The reaction Al(CH3)3(g) → Al(CH3)2* + CH3* (dissociative adsorption; Al(CH3)2 goes to the P atom and CH3 to the In atom) at the two atoms of one dimer (bare In and bare P) on clean InP(001)-(2×4) in the mixed-dimer model (2.77 nm² cell) was studied in RPBE//r²SCAN+rVV10 (remark: not checked against measurements), where its adsorption energy before reaction (negative if bound) equals -0.36 eV and its reaction energy (from the separated reactants to the product) equals -0.41 eV.